DFT results

rhodium thermal ALD on the Rh(211) surface by alternating Rh(acac)(CO)₂ and Al(CH₃)₃ pulses, doses: 10 Pa for 2 s then 100 Pa for 10 s, with 5 s purges, acac: acetylacetonate
functional: a mean-field microkinetic model on rev-vdW-DF2 (worse than guessing on published processes)
remark: this model missed its lab check; every site acts as a step edge in the model; the precursor already loosens a ligand as it lands; the model has no sink for the precursor's carbon, so any that stays limits growth; saturation is unsure, as dense layers rebuild the surface; no growth of Rh, with solid C favoured; that may be false, as this functional puts deposition too far uphill
net Rh growth per cycle (100 °C): 0.00 atoms/nm²
net Rh growth per cycle (200 °C): 0.00 atoms/nm²
net Rh growth per cycle (300 °C): 0.00 atoms/nm²

thermal ALD of RhSi on Si-terminated MnP-type RhSi(011) (axes b < a < c) from Rh(C2H4)2Cp, then SiCl4, then H2, doses: 10 Pa for 2 s then 100 Pa for 10 s then 100 Pa for 10 s, with 5 s purges
functional: a mean-field microkinetic model on RPBE//rev-vdW-DF2 (worse than guessing on published processes)
remark: this model missed its lab check; the model has no sink for the precursor's carbon, so any that stays limits growth; no growth of RhSi; that may be false, as this functional puts deposition too far uphill
net Rh growth per cycle (100 °C): 0.00 atoms/nm²
net Si growth per cycle (100 °C): 0.00 atoms/nm²
net Rh growth per cycle (200 °C): 0.00 atoms/nm²
net Si growth per cycle (200 °C): 0.00 atoms/nm²
net Rh growth per cycle (300 °C): 0.00 atoms/nm²
net Si growth per cycle (300 °C): 0.00 atoms/nm²